compound, case, functional, remark, elastic constant C44 [GPa], elastic constant C55 [GPa], elastic constant C66 [GPa]
"La,V-codoped polar orthorhombic ZrO2 (Pca2₁) with 9.38% La and 9.38% V on the cation sites", "stress-free, one Zr26La3V3O64 SQS, monodomain, 1 = long axis, 3 = polarization direction with fluorite as the nonpolar reference", r2SCAN+rVV10, not checked against measurements; the polar phase is strongly distorted, 59, 32, 64
"vacancy-compensated Ca-doped Pca2₁ Hf0.75Zr0.25O2, Ca on 3.12% of cation sites and vacancies on 1.56% of O sites", "stress-free, one Hf23Zr8CaO63 SQS, monodomain, 1 = long axis, 3 = polarization direction with fluorite as the nonpolar reference", DFT-PBEsol, not checked against measurements, 84, 82, 118
"vacancy-compensated La-doped Pca2₁ HfO2, La on 12.5% of cation sites and vacancies on 3.12% of O sites", "(001) film, +2% biaxial strain, Hf28La4O62 SQS cell, single domain, axis 1 = long axis, axis 3 ∥ P (fluorite reference)", r2SCAN+rVV10, not checked against measurements; the polar phase is strongly distorted, 73, 46, 69